First-principles data

diamond cubic Si (space group Fd-3m), Sn on Si's site next to a vacancy of Si, charge -1, spin 1/2, about C2h symmetry, nucleus: Si with 4 Si at 2.36 to 2.39 Å, 3.93 Å from the atom with the most spin, mean of 4 alike by HSE06 (remark: sensitive to the k-mesh) → site spin magnetisation (Voronoi-cell integration) 0.012 electrons, s-projected spin magnetization within the atom's PAW sphere 0.001 electrons, p-projected spin magnetization within the atom's PAW sphere 0.005 electrons